Computed values

[RPBE] zirconium diffusion along the Σ5 (310)[001] symmetric tilt grain boundary in fcc copper (remark: the same calculation in r2SCAN missed its lab check): segregation energy from the energetically most favorable site in bulk copper (negative if exothermic) = -1.40 eV